## glassy GeS2, reaction Ge-S + H2 → Ge-H + H-S of one molecule with one Ge-S bond, at a representative 2.26 Å Ge–S bond, attacked Ge coordinated by 4 S, leaving S by 2 Ge, Ge–S–Ge angle 83°, before adsorption of the molecule
r2SCAN+rVV10 results
remark: a learned potential made the glass
Bader charge of the attacked Ge: 1.40 e
Bader charge of the leaving S: -0.69 e

## adsorbate-free Pt (111) facet, N atom (in NH; bonded to H, and to 3 Pt of the surface) of the adsorbed product of the step NH2* → NH* + H* (earlier: NH2 is adsorbed alone), at a coverage of 0.94/nm²
PBEsol ΔSCF on r2SCAN+rVV10 geometries results
remark: the program warned about the relaxation's electronic state; the product may have lower forms
core-level N 1s binding energy (from the Fermi level, calibrated to one measured line): 398.30 eV

## rearranged amorphous Al2O3 with F, one impact of a neutral 15 eV Ar atom, normal incidence, aimed 0.1 Å from the highest atom (F), path passing 0.07 Å from F 1.3 Å above the top and 0.98 Å from Al at the top, slab at 0 K
r2SCAN molecular dynamics results
remark: the total energy wasn't well conserved; one trajectory, not a mean; a learned potential made the glass
greatest recoil energy of any of the slab's Al atoms: 2.34 eV
greatest recoil energy of any of the slab's O atoms: 0.82 eV
greatest recoil energy of any of the slab's F atoms: 8.91 eV

## bare C54-TiSi2(001), surface Ti atom (bonded to 8 Si, and to Cl of the adsorbate; 0.1 Å above the adsorbate-free surface's top heavy atom; one of 2 alike) beside reacted MoOCl4 (split into Cl2Mo (on Si and Ti), O (on Si and Ti) and 2 × Cl (on Ti)), coverage 0.64 per nm²
PBEsol ΔSCF on r2SCAN+rVV10 geometries results
remark: its lab check passed, but had no case like this; the thin slab distorts; the surface is metastable, as it has a lower form; other products may be lower
core-level Ti 2p3/2 binding-energy shift (relative to the substrate's own line): 0.82 eV

## In-Ga-O in the amorphous phase (In:Ga at. ratio 2:1), Ga atom (bonded to 5 O; 3.38 Å from the defect) at an O vacancy holding one H (charge +1; as H on metal; the missing O was bonded to 2 In and 2 Ga; nearest metals Ga at 1.8 Å, Ga at 2.6 Å, In at 2.7 Å, Ga at 3.5 Å and Ga at 3.5 Å)
r2SCAN results
remark: such values missed their lab check; a learned potential made the glass; includes a lasting rearrangement of the glass
quadrupole coupling C_Q of ⁷¹Ga: -15.3 MHz
field-gradient asymmetry η: 0.82

## t-Hf0.5Zr0.5O2 (100) slab in vacuum (P42/nmc, 8 cation layers), indexed with a = 3.6 Å, b = 3.6 Å, c = 5.2 Å, alternating Hf/Zr layers, coverage of 3 NH3 per 37 Å² surface cell on each side
r2SCAN+rVV10 results
remark: not checked against measurements
surface stress along the cell's 5.18 Å edge (positive if tensile): -0.32 N/m
surface stress perpendicular to the cell's 5.18 Å edge (positive if tensile): 3.72 N/m
magnitude of the shear surface stress along the cell's 5.18 Å edge: 0.07 N/m

## gaseous Ru(CO)4(py), name: tetracarbonyl(pyridine)ruthenium
G0W0@ωB97X-D3(BJ)//ωB97X-D3(BJ) results
remark: not checked against measurements
binding energy of occupied level 7 (counted from the highest, with levels of like energy grouped): 13.9 eV
binding energy of occupied level 8 (counted from the highest, with levels of like energy grouped): 14.3 eV
binding energy of occupied level 9 (counted from the highest, with levels of like energy grouped): 14.6 eV
binding energy of occupied level 10 (counted from the highest, with levels of like energy grouped): 14.9 eV
binding energy of occupied level 11 (counted from the highest, with levels of like energy grouped): 15.1 eV
binding energy of occupied level 12 (counted from the highest, with levels of like energy grouped): 15.1 eV

## reaction Ru(dmpd)2* + O* → Ru(CH3C(CH)CHC(CH2)CH3)(dmpd)* + OH* on Ru(10-15) precovered with 5.9 O per nm², 1.69 nm² cell, dmpd: 2,4-dimethylpentadienyl
rev-vdW-DF2 results
remark: this method missed its lab check on clean surfaces' barriers; the layer rearranges into a higher form than its reference, and a lower one may exist; the search may have missed a lower arrangement of the layer; it binds differently on the clean surface; the clean surface's cell may differ in width
energy of the transition state less that on the clean surface, both relative to the gas: 2.79 eV